Calculated properties

LaAcCs₂Se₂S₂ [P2/m] / HSE06 hybrid DFT / E_f: -2.03 eV/atom